Calculated properties

Task: estimate the PBEsol on r2SCAN+rVV10 geometries result for a free-standing (111) film of 5 cation layers cut from polar orthorhombic (Pca21) Hf0.5Zr0.5O2 (polar axis c, Hf and Zr in alternate planes, with 2 × (OH⁻ added on the positive face and H⁺ added on the negative face) per 45 Å² cell) (remark: not checked against measurements; includes the effect of the field from its faces' net charge; it may have no barrier to the lower form; only metastable).
Answer: surface excess energy per unit area relative to the parent crystal and gaseous H2O at 0 K, averaged over both sides 0.750 J m-2, energy above the monoclinic bulk (space group P21/c), with H2O referenced to the free molecule at 0 K 267.7 meV per cation and ΔE per surface charge pair added by H2O uptake, vs. the bare slab (negative if favorable) -1.700 eV

Q: What does PBEsol on r2SCAN+rVV10 geometries give for a free-standing (111) film of 5 cation layers cut from cubic P-43m HfO2 (with 2 H2O taken up on each face per 44 Å² cell) (remark: not checked against measurements; the film left that phase as it relaxed, and what it became depends on the search)?
A: The surface excess energy per unit area relative to the parent crystal and gaseous H2O at 0 K, averaged over both sides is 0.102 J m-2 and the energy above the monoclinic bulk (space group P21/c), with H2O referenced to the free molecule at 0 K is 184.1 meV per cation.

Q: What does one-shot HSE06 on r2SCAN+rVV10 orbitals and geometries give for a vacuum-separated ZrO2 (011) slab containing 3 cation planes and constructed from the nonpolar orthorhombic structure (space group Pbcn) (clean slab, indexed to a 5.0 × 5.6 × 5.2 Å bulk cell) (remark: not checked against measurements; the Pbcn crystal isn't quite a minimum; the film left that phase as it relaxed, and what it became depends on the search)?
A: The surface excess energy per unit area relative to the parent crystal, averaged over both sides is 1.291 J m-2 and the ΔE vs. bulk monoclinic (P21/c) is 1141.0 meV per cation.